Simulation summary

| compound | system | functional | remark | W–F nearest-neighbour bond length for charge +5 [Å] |
|---|---|---|---|---|
| alpha-CaF₂ | Wᵢ center | r²SCAN | the guest may have taken a host atom's site | 1.92 |